## Nb2Ta3Ru3 in R-3m, at 12 GPa
BLYP results
N(E) within ~0.2 eV of E_F: 1.035 states/eV per atom

## LiCaAlP2 in Pmmm
LAK results
remark: doubtful
N(E) within ~0.2 eV of E_F: 0.415 states/eV per atom

## TaWAs2Cl2 in P-6m2, at 6 GPa
optB88-vdW results
N(E) within ~0.2 eV of E_F: 0.488 states/eV per atom

## Pt3Al4 in C2/m
PBEsol results
N(E) within ~0.2 eV of E_F: 0.382 states/eV per atom